Computed values

bare GaP (110) surface, reaction As4(g) → As4* (adsorption of a growth species), simulation box cross-sectional area: 1.25 nm2 / HSE06-D3(BJ)//r²SCAN+rVV10 (remark: not checked against measurements) / adsorption energy (negative if bound) -1.14 eV
O_ad on CoSi₂(110) (mixed Co/Si termination), lowest-energy site at a coverage of 1.2 O/nm² / BEEF-vdW on rescaled rev-vdW-DF2 geometries (remark: the same calculation in rev-vdW-DF2 missed its lab check on pure metals) / adsorption energy (O taken from gaseous H2O minus H2, negative if exothermic) -1.21 eV